cubic gallium monoarsenide, tungsten interstitial, charge +2, spin 1, about C3v symmetry, nucleus: As with 4 Ga at 2.46 to 2.55 Å and 1 W at 2.85 Å, 2.85 Å from the atom with the most spin, mean of 3 alike
functional: HSE06
remark: the isotropic part lacks core polarization; in a test radical the isotropic part was over 25% off the all-electron value
principal ⁷⁵As hyperfine value (smallest in size): -4.72 MHz
principal ⁷⁵As hyperfine value (middle in size): 9.00 MHz
principal ⁷⁵As hyperfine value (largest in size): -16.8 MHz